Simulation summary

Calculations on BiLaO3 [R3c] with r²SCAN yield a minimum principal piezoelectric strain coefficient for a field along the polar axis of -4.5 pC/N, a max. thickness-shear k² of 53.8 %, a largest transverse piezoelectric stress coefficient e31,f of a film clamped in plane of 3.03 C/m2 and a (e31,f²/ε)_max of 30.7 GPa.